First-principles data

At the r2SCAN with the coupling to phonons level, hexagonal ScMo2C3 in P6_3/mmc (spin-orbit: if heavy) shows a Sommerfeld coefficient γ (r2SCAN, SOC-corrected where applicable) of 9.40 mJ/(mol K²).